Computed values

compound; system; theory; remark; result
indium gallium oxide (amorphous, 1 In per 2 Ga); O atom (bonded to 4 In at 2.10 to 2.29 Å), sample 5, generated by quenching, no defect introduced; HSE06 on r2SCAN geometries; "such values missed their lab check; a learned potential made the glass"; ¹⁷O quadrupole coupling C_Q (eQV_zz/h) -3.21 MHz
amorphous In-Ga-Zn-O (In:Ga:Zn = 3:2:1); O atom (bonded to 1 In, 1 Ga and 1 Zn at 1.82 to 2.16 Å), sample 4, generated by quenching, no defect introduced; DFT (r2SCAN); "such values missed their lab check; a learned potential made the glass"; "¹⁷O quadrupole coupling C_Q (eQV_zz/h) 4.70 MHz; EFG asymmetry parameter η 0.66"
amorphous In-Ga-Zn-O (In:Ga:Zn = 2:3:1); "O atom (bonded to 1 In and 2 Ga; 3.86 Å from the defect) at interstitial H (charge +1; as a hydroxyl; nearest metals Zn at 2.3 Å, Zn at 2.4 Å, Ga at 2.4 Å, Ga at 2.5 Å and In at 3.0 Å)"; DFT (r2SCAN); "such values missed their lab check; a learned potential made the glass"; "¹⁷O quadrupole coupling C_Q (eQV_zz/h) 3.99 MHz; EFG asymmetry parameter η 0.41"
indium zinc oxide (amorphous, 1 In per 2 Zn); O atom (bonded to 1 In and 3 Zn at 1.93 to 2.23 Å), sample 4, generated by quenching, no defect introduced; DFT (r2SCAN); "such values missed their lab check; a learned potential made the glass"; "¹⁷O quadrupole coupling C_Q (eQV_zz/h) 2.60 MHz; EFG asymmetry parameter η 0.20"
amorphous In-Zn oxide (In:Zn = 2:1); "O atom (bonded to 2 In and 1 Zn; 3.69 Å from the defect) at an O vacancy (charge 0; the missing O was bonded to 3 In; nearest metals In at 1.6 Å, In at 2.0 Å, In at 2.1 Å, Zn at 3.6 Å and Zn at 3.6 Å)"; DFT (r2SCAN); "such values missed their lab check; a learned potential made the glass"; "¹⁷O quadrupole coupling C_Q (eQV_zz/h) 3.07 MHz; EFG asymmetry parameter η 0.58"
amorphous In-Ga-Zn-O (In:Ga:Zn = 1:4:1); "O atom (bonded to 1 In and 2 Ga; to 1 In and 3 Ga without the defect; 2.12 Å from the defect) at an O vacancy holding one H (charge +1; as H on metal; the missing O was bonded to 1 In, 1 Ga and 2 Zn; nearest metals Zn at 1.9 Å, Zn at 1.9 Å, In at 2.2 Å, Ga at 2.5 Å and Ga at 3.6 Å)"; LAK on r2SCAN geometries; "such values missed their lab check; a learned potential made the glass"; ¹⁷O quadrupole coupling C_Q (eQV_zz/h) 5.08 MHz
amorphous In2O3; O atom (bonded to 4 In at 2.08 to 2.28 Å) (the higher in coupling of 2 such), defect-free, quenched sample 7; DFT (r2SCAN); "such values missed their lab check; a learned potential made the glass"; "¹⁷O quadrupole coupling C_Q (eQV_zz/h) -2.11 MHz; EFG asymmetry parameter η 0.29"
gallium zinc oxide (amorphous, 1 Ga per 5 Zn); "O atom (bonded to 1 Ga and 3 Zn; 3.80 Å from the defect) at an O vacancy (charge +2; the missing O was bonded to 1 Ga and 2 Zn; nearest metals Zn at 2.2 Å, Zn at 2.3 Å, Ga at 2.7 Å, Ga at 3.1 Å and Zn at 3.3 Å)"; HSE06 on r2SCAN geometries; "such values missed their lab check; a learned potential made the glass; includes a lasting rearrangement of the glass"; ¹⁷O quadrupole coupling C_Q (eQV_zz/h) 2.60 MHz
gallium zinc oxide (amorphous, 2 Ga per 1 Zn); "O atom (bonded to 3 Ga; 3.41 Å from the defect) at interstitial H (charge -1; as a hydroxyl; nearest metals Ga at 2.4 Å, Ga at 2.4 Å, Ga at 2.7 Å, Zn at 2.8 Å and Ga at 3.1 Å)"; HSE06 on r2SCAN geometries; "such values missed their lab check; a learned potential made the glass; metals trap two of the electrons; includes a lasting rearrangement of the glass"; ¹⁷O quadrupole coupling C_Q (eQV_zz/h) 6.17 MHz
indium gallium oxide (amorphous, 1 In per 5 Ga); "O atom (bonded to 2 Ga; 3.91 Å from the defect) at an O vacancy holding two H (charge +2; as one H on metal and a hydroxyl; the missing O was bonded to 3 Ga; nearest metals Ga at 1.8 Å, Ga at 2.1 Å, Ga at 2.1 Å, Ga at 3.1 Å and Ga at 3.6 Å)"; DFT (r2SCAN); "such values missed their lab check; a learned potential made the glass"; "¹⁷O quadrupole coupling C_Q (eQV_zz/h) 5.37 MHz; EFG asymmetry parameter η 0.62"
indium gallium oxide (amorphous, 3 In per 1 Ga); "O atom (bonded to 3 In and 1 Ga; 3.21 Å from the defect) at interstitial H (charge -1; as H on metal; nearest metals In at 1.8 Å, In at 1.9 Å, In at 3.0 Å, In at 3.1 Å and In at 3.1 Å)"; HSE06 on r2SCAN geometries; "such values missed their lab check; a learned potential made the glass; usually not the lowest form at this charge"; ¹⁷O quadrupole coupling C_Q (eQV_zz/h) 1.57 MHz
gallium zinc oxide (amorphous, 5 Ga per 1 Zn); "O atom (bonded to 3 Ga; 2.66 Å from the defect) at an O vacancy with one H 2.9 Å away (charge -1; as H on metal; the missing O was bonded to 3 Ga; the metals nearest to the vacant site are Ga at 1.6 Å, Ga at 1.6 Å, Ga at 2.1 Å, Ga at 3.4 Å and Ga at 3.4 Å)"; LAK on r2SCAN geometries; "such values missed their lab check; a learned potential made the glass; metals trap two of the electrons"; ¹⁷O quadrupole coupling C_Q (eQV_zz/h) 4.32 MHz
amorphous In-Ga-Zn-O (In:Ga:Zn = 10:1:1); "O atom (bonded to 3 In and 1 Zn; 3.25 Å from the defect) at an O vacancy holding two H (charge 0; as two H on metals; the missing O was bonded to 2 In and 1 Ga; nearest metals In at 1.8 Å, In at 2.1 Å, Ga at 2.9 Å, In at 3.2 Å and In at 3.5 Å)"; DFT (r2SCAN); "such values missed their lab check; a learned potential made the glass"; "¹⁷O quadrupole coupling C_Q (eQV_zz/h) -1.90 MHz; EFG asymmetry parameter η 0.47"
InGaZnO₄ quenched into the amorphous state at 3 K ps⁻¹; "O atom (bonded to 2 Ga and 1 Zn; 3.51 Å from the defect) at interstitial H (charge -1; as H on metal; nearest metals In at 1.8 Å, Zn at 2.5 Å, Ga at 2.9 Å, In at 3.1 Å and Ga at 3.1 Å)"; LAK on r2SCAN geometries; "such values missed their lab check; a learned potential made the glass; usually not the lowest form at this charge; includes a lasting rearrangement of the glass"; ¹⁷O quadrupole coupling C_Q (eQV_zz/h) 5.03 MHz
gallium zinc oxide (amorphous, 1 Ga per 2 Zn); "O atom (bonded to 1 Ga and 2 Zn; to 1 Ga and 3 Zn without the defect; 3.24 Å from the defect) at interstitial H (charge -1; as a hydroxyl; nearest metals Ga at 2.5 Å, Zn at 2.6 Å, Zn at 2.7 Å, Zn at 2.8 Å and Ga at 2.8 Å)"; DFT (r2SCAN); "such values missed their lab check; a learned potential made the glass; metals trap two of the electrons, and in HSE06 such forms are almost never as stable as charge +1; the sign means little, as η is near 1"; "¹⁷O quadrupole coupling C_Q (eQV_zz/h) -4.94 MHz; EFG asymmetry parameter η 0.98"
indium zinc oxide (amorphous, 1 In per 5 Zn); "O atom (bonded to 1 In and 3 Zn; 2.54 Å from the defect) at an O vacancy holding one H (charge +1; as H on metal; the missing O was bonded to 1 In and 3 Zn; nearest metals Zn at 2.1 Å, Zn at 2.2 Å, Zn at 2.4 Å, In at 2.4 Å and Zn at 3.1 Å)"; LAK on r2SCAN geometries; "such values missed their lab check; a learned potential made the glass"; ¹⁷O quadrupole coupling C_Q (eQV_zz/h) -1.47 MHz
indium zinc oxide (amorphous, 1 In per 3 Zn); "O atom (bonded to 3 In and 1 Zn; 3.52 Å from the defect) at interstitial H (charge +1; as a hydroxyl; nearest metals Zn at 2.3 Å, Zn at 2.5 Å, In at 2.6 Å, In at 2.9 Å and Zn at 2.9 Å)"; DFT (r2SCAN); "such values missed their lab check; a learned potential made the glass; includes a lasting rearrangement of the glass"; "¹⁷O quadrupole coupling C_Q (eQV_zz/h) 2.30 MHz; EFG asymmetry parameter η 0.68"
amorphous In-Ga-Zn-O (In:Ga:Zn = 2:1:2); O atom (bonded to 1 In and 3 Zn at 1.98 to 2.46 Å), sample 7, generated by quenching, no defect introduced; HSE06 on r2SCAN geometries; "such values missed their lab check; a learned potential made the glass"; ¹⁷O quadrupole coupling C_Q (eQV_zz/h) 4.31 MHz
amorphous In-Ga-Zn-O (In:Ga:Zn = 4:1:1); "O atom (bonded to 1 In and 2 Zn; 2.51 Å from the defect) at interstitial H (charge -1; as H on metal; nearest metals Ga at 1.6 Å, Zn at 1.8 Å, In at 2.5 Å, Zn at 2.7 Å and Ga at 3.1 Å)"; DFT (r2SCAN); "such values missed their lab check; a learned potential made the glass; usually not the lowest form at this charge; includes a lasting rearrangement of the glass"; "¹⁷O quadrupole coupling C_Q (eQV_zz/h) 4.82 MHz; EFG asymmetry parameter η 0.13"
amorphous Ga-Zn oxide (Ga:Zn = 1:1); "O atom (bonded to 2 Ga and 1 Zn; 3.93 Å from the defect) at an O vacancy (charge 0; the missing O was bonded to 1 Ga and 3 Zn; nearest metals Zn at 1.6 Å, Zn at 1.6 Å, Zn at 1.9 Å, Ga at 2.2 Å and Ga at 3.2 Å)"; HSE06 on r2SCAN geometries; "such values missed their lab check; a learned potential made the glass; the sign means little, as η is near 1"; ¹⁷O quadrupole coupling C_Q (eQV_zz/h) -4.47 MHz
amorphous In-Ga-Zn-O (In:Ga:Zn = 2:1:3); "O atom (bonded to 2 In and 2 Zn; 2.93 Å from the defect) at two interstitial H from a split H2 (charge 0; as one H on metal and a hydroxyl; the metals nearest to either H are Zn at 1.7 Å, Zn at 1.8 Å, Zn at 2.2 Å, In at 2.6 Å and In at 2.8 Å)"; LAK on r2SCAN geometries; "such values missed their lab check; a learned potential made the glass"; ¹⁷O quadrupole coupling C_Q (eQV_zz/h) 1.17 MHz
amorphous In-Zn oxide (In:Zn = 5:1); "O atom (bonded to 3 In; to 4 In without the defect; 2.87 Å from the defect) at interstitial H (charge -1; as H on metal; nearest metals In at 1.9 Å, In at 1.9 Å, In at 3.2 Å, In at 3.2 Å and In at 3.5 Å)"; HSE06 on r2SCAN geometries; "such values missed their lab check; a learned potential made the glass; usually not the lowest form at this charge; includes a lasting rearrangement of the glass"; ¹⁷O quadrupole coupling C_Q (eQV_zz/h) 3.22 MHz
amorphous In-Ga-Zn oxide (In:Ga:Zn = 1:2:1); "O atom (bonded to 1 In, 2 Ga and 1 Zn; 2.67 Å from the defect) at interstitial H (charge -1; as H on metal; nearest metals Ga at 1.6 Å, Zn at 2.1 Å, In at 2.8 Å, Zn at 3.0 Å and Zn at 3.2 Å)"; LAK on r2SCAN geometries; "such values missed their lab check; a learned potential made the glass; usually not the lowest form at this charge"; ¹⁷O quadrupole coupling C_Q (eQV_zz/h) 2.95 MHz
amorphous In-Ga oxide (In:Ga = 2:1); O atom (bonded to 3 In and 1 Ga at 2.03 to 2.18 Å), defect-free, quenched sample 5; HSE06 on r2SCAN geometries; "such values missed their lab check; a learned potential made the glass"; ¹⁷O quadrupole coupling C_Q (eQV_zz/h) -2.12 MHz
amorphous Ga2O3; O atom (bonded to 3 Ga at 1.84 to 1.96 Å), defect-free, quenched sample 5; DFT (r2SCAN); "such values missed their lab check; a learned potential made the glass"; "¹⁷O quadrupole coupling C_Q (eQV_zz/h) 6.03 MHz; EFG asymmetry parameter η 0.62"